TiPt4S3Se7 (space group P3m1), neutral missing selenium atom (site 1 of 7), supercell size: 45 atoms by r2SCAN+D3(BJ) (remark: doubtful: the average over energy may be far from the value at the Fermi level itself, and can even change the other way) → DOS within ~0.4 eV of EF 0.247 states/eV per atom
Ga3Al2BAs6 (space group P3m1), silicon substituting for aluminum (site 1 of 2), 1 in every 6 substituted by mBEEF (remark: doubtful: it includes the strain energy of another functional's geometry) → substitution energy E_sub 2.13 eV
VNi (space group P4/nmm) by AM05 → DOS within ~0.4 eV of EF 0.962 states/eV per atom
Rb2NaNbOF5 (space group I4mm), neutral F vacancy (2-fold site), 30-atom cell, from the pure elements by DFT-r2SCAN → formation energy E_f 7.00 eV
linzhiite (FeSi2), scandium substituting for iron, 1 in every 8 substituted by r2SCAN+rVV10 (remark: doubtful) → DOS within ~0.4 eV of EF 0.333 states/eV per atom, spin polarization P close to the Fermi level 26.97 %, total magnetization of the cell 4.383 μ_B, highest spin magnetic moment among all atomic sites 0.919 μ_B
HfSTe (space group Pm), ultrathin sheet, 1 monolayer by DFT (LDA) → work function 5.10 eV
CaAu10Cu2 (space group P-1) by r2SCAN+D4 → DOS within ~0.4 eV of EF 0.263 states/eV per atom
Co3Ga2Al (space group P4/mmm) by DFT-PBEsol → bulk modulus K 199 GPa
Sc6Al2O (space group Fm-3m) by DFT-PBEsol → DOS within ~0.4 eV of EF 0.932 states/eV per atom
V5Al4 (space group I4/mmm) by DFT (LDA) → DOS within ~0.2 eV of EF 0.590 states/eV per atom
WTe2, selenium substituting for tellurium in a sheet, 12.5% Se-doped by DFT (LDA) → calculated widest gap in the density of states around EF 1.129 eV, calculated occupied-unoccupied gap 1.129 eV
Rh2Zn4GeSi (space group P-6m2) by DFT-r2SCAN → heat of formation -0.37 eV/atom
Sr2ZnAl3 (space group Cm) by PET-OMat-S (machine-learned potential) → heat of formation -0.27 eV/atom
PdSe6Br2 (space group P-1), sulfur substituting for bromine, 1 in every 6 substituted by DD-r2SCANH → calculated occupied-unoccupied gap 0.871 eV, total magnetization of the cell 1 μ_B, highest spin magnetic moment among all atomic sites 0.331 μ_B
CaBSi (space group P-6m2), carbon substituting for boron, 8.33% C-doped by DFT-r2SCAN → DOS within ~0.4 eV of EF 0.285 states/eV per atom
Pb3S2Se (space group Cm), neutral Se vacancy (site 2 of 2), 36-atom cell, from the pure elements by PET-OMAD-S (machine-learned potential) → formation energy E_f 2.00 eV